1. tetragonal Ru3 Ta2 (I4/mmm): DFT (PBEsol) density of electronic states g(E) within roughly 0.2 eV on either side of the Fermi level 0.721 states/eV per atom, isotropically averaged Drude plasma energy 2.676 eV, ω_p (basal plane) 3.002 eV, c-axis Drude plasma frequency 1.861 eV, direction-averaged resistivity scaling figure of merit (ρ_0λ) 19.72 10⁻¹⁶ Ω m², resistivity–mean free path product in the basal plane 15.73 10⁻¹⁶ Ω m²